DFT results

TiCoP in Pnma | PET-OMAD-S (machine-learned potential) | volume: 12 Å³ per atom
WCo2 in Fd-3m | DFT-PBEsol | volume: 12 Å³ per atom
Ti3VN4 in Cmmm | DFT-PBEsol | volume: 9 Å³ per atom
ZnSnAsSb in Cc | DFT (r2SCAN) | volume: 28 Å³ per atom